Simulation summary

We ran r2SCAN+rVV10 on a Mo atom (bonded to 2 O and 2 Cl, and to O of the surface) of intact adsorbed MoO2Cl2 on clean bixbyite In2O3(111) surface (coverage 0.56 per nm²) (remark: at best metastable, as a reacted form is lower) and found that its shortest Mo–O bond is 1.67 Å, its largest bonded Mo–O distance is 1.74 Å, its shortest Mo–Cl bond is 2.29 Å, its largest bonded Mo–Cl distance is 2.54 Å, its molybdenum–oxygen bond distance to the surface is 1.99 Å and its vertical offset Δz from the highest non-H atom of the pre-adsorption surface is 1.6 Å.